Simulation summary

When monoclinic ordered BeSnP0.5As1.5 [C2, monoclinic] ((001) biaxial strain, ε = -1.5%) is calculated with PET-OMAD-S (machine-learned potential), the minimum optical phonon frequency ω_min at the Γ point (imaginary modes negative) is 76.76 cm⁻¹.

We ran r2SCAN on orthorhombic Ca2MgSbAs [Cmc2_1, orthorhombic] and found that its atomic volume is 27 Å³ per atom.

When cubic ScRh3 intermetallic [Pm-3m, cubic] is calculated with PET-OMAD-S (machine-learned potential) (remark: without LO-TO splitting), the highest optical phonon frequency at Γ is 254 cm⁻¹.

We ran HSEsol on orthorhombic Nb2Co3Rh3 intermetallic [Fmmm, orthorhombic] and found that its atomic volume is 13 Å³ per atom.

When trigonal Ni2Sn3 intermetallic [P-3m1, trigonal] is calculated with r²SCAN+rVV10, the density of states within about 0.2 eV of the Fermi energy is 0.507 states/eV per atom.

We ran HSE06 on tetragonal ordered CsLiSe0.5Te0.5 [P4mm, tetragonal] and found that its calculated minimum direct band gap is 3.189 eV.

When CuPt-ordered Ga2PAs [R3m] (+1% biaxial strain in the (0001) plane, other dimensions held) is calculated with r2SCAN, the ⟨d_NN⟩ is 2.397 Å, the minimum first-shell distance around As is 2.441 Å and the largest As–ligand distance in the first coordination shell is 2.459 Å.

When L12 ZrRh3 [Pm-3m] (+3.6% biaxial strain in the (111) plane, other dimensions held) is calculated with PBEsol, the density of states within about 0.2 eV of the Fermi energy is 0.993 states/eV per atom, the Fermi-surface average of v_F is 3.960 10⁵ m/s, the energy relative to the unstrained structure is 62.33 meV per atom and the direction-averaged in-plane stress σ_ip (positive for tension) is 16.82 GPa.

We ran LDA on orthorhombic Hf2ZrCN2 [Fmmm, orthorhombic] and found that its density of states within about 0.4 eV of the Fermi energy is 0.231 states/eV per atom.

When cubic AuLi intermetallic [P2_13, cubic] (cell parameters taken from AuZn) is calculated with PBEsol, the EPC constant λ is 0.426 and the electron MFP at 300 K is 8.009 nm.

We ran MS0 on tetragonal AlB4P4Sb [I-4, tetragonal] and found that its calculated E_g is 1.7 eV.

We ran r2SCAN on orthorhombic yttrium lutetium oxide (YLuO3) [Pnma, orthorhombic] ((001) biaxial strain, ε = +1.5%) (remark: without LO-TO splitting) and found that its highest optical phonon frequency at Γ is 645 cm⁻¹.

When Cd2Hg2SSeTe2 [Cmm2] is calculated with LDA, the formation energy per atom is -0.3 eV per atom.

When tetragonal zirconium ruthenium palladium silicide (ZrRuPdSi2) [I-4m2, tetragonal] is calculated with r2SCAN, the density of states within about 0.2 eV of the Fermi energy is 0.395 states/eV per atom, the direction-averaged Drude plasma frequency is 4.861 eV, the ħω_p,ab is 4.170 eV, the bare c-axis plasma frequency ω_p,c is 6.010 eV, the product of resistivity and electron mean free path, averaged over directions is 13.01 10⁻¹⁶ Ω m² and the resistivity–mean free path product in the basal plane is 16.68 10⁻¹⁶ Ω m².

When tetragonal CuAuAgIn intermetallic [I-4m2, tetragonal] (cell parameters taken from PdAuAgIn) is calculated with AM05, the density of states within about 0.2 eV of the Fermi energy is 0.299 states/eV per atom and the Fermi-surface average of v_F is 12.03 10⁵ m/s.

We ran r²SCAN-L on tetragonal ordered RbNa0.5Li0.5Se [P-4m2, tetragonal] and found that its m_e* is 0.28 m0.

When orthorhombic scandium zinc aluminum oxide (ScZnAlO4) [Imma, orthorhombic] is calculated with BEEF-vdW, the calculated minimum direct band gap is 3.340 eV.

We ran SCAN on orthorhombic Al2Ga2N2AsSb [Pmm2, orthorhombic] (remark: doubtful: it includes the strain energy of another functional's geometry) and found that its formation energy per atom is -0.4 eV per atom.

When trigonal potassium lanthanum tin fluoride (KLaSnF6) [P3, trigonal] is calculated with HSE06 (remark: without LO-TO splitting), the highest optical phonon frequency at Γ is 389 cm⁻¹.

When tetragonal ordered Sc0.5Ga0.25Al0.25N [P4/mmm, tetragonal] is calculated with PET-OMAD-S+D3(BJ) (machine-learned potential), the shear modulus (VRH average) is 167.4 GPa, the E_Hill is 401.3 GPa, the c11 is 486.8 GPa, the c12 is 64.67 GPa, the c13 is 124.3 GPa and the c33 is 399.4 GPa.

When tetragonal Ni2AgIn intermetallic [P4/mmm, tetragonal] is calculated with r2SCAN, the formation energy per atom is 0.0 eV per atom.

We ran LDA on rhombohedral ordered Hg0.75Cd0.25Se0.5Te0.5 [R3m, rhombohedral] (remark: without LO-TO splitting) and found that its highest optical phonon frequency at Γ is 176 cm⁻¹.

We ran EAM (force field) on orthorhombic Pt5Pd intermetallic [Cmmm, orthorhombic] and found that its minimum optical phonon frequency ω_min at the Γ point (imaginary modes negative) is 88.22 cm⁻¹.

When orthorhombic IrCo2Al3 intermetallic [Cmmm, orthorhombic] is calculated with r2SCAN, the EPC constant λ is 0.075 and the electron MFP at 300 K is 69.84 nm.

When tetragonal Ba2AgCuTe2F2 [P-4m2, tetragonal] (at p = 2 GPa) is calculated with r2SCAN, the relative volume variation is -3.820 %.

When rhombohedral LiMgBi intermetallic [R-3m, rhombohedral] is calculated with r2SCAN, the minimum optical phonon frequency ω_min at the Γ point (imaginary modes negative) is 44.33 cm⁻¹.

We ran BEEF-vdW on tetragonal LaLu2Cu intermetallic [P4mm, tetragonal] and found that its minimum optical phonon frequency ω_min at the Γ point (imaginary modes negative) is 74.78 cm⁻¹.

When cubic ScRhCd4 intermetallic [F-43m, cubic] is calculated with HSE06, the atomic volume is 19 Å³ per atom.

We ran PBEsol on rhombohedral Sr3Ca3GeS8 [R-3m, rhombohedral] and found that its calculated minimum direct band gap is 0.593 eV.

When trigonal RbScGeBr6 [P312, trigonal] is calculated with LDA (remark: doubtful), the directional harmonic mean hole mass ⟨1/m_h*⟩⁻¹ is 4.975 m0.

When TiZrSe3Te [P3m1] is calculated with rVV10, the formation energy per atom is -1.0 eV per atom.

We ran r2SCAN on rhombohedral Ba2BiTaO6 (at p = 20 GPa) and found that its atomic volume is 14 Å³ per atom.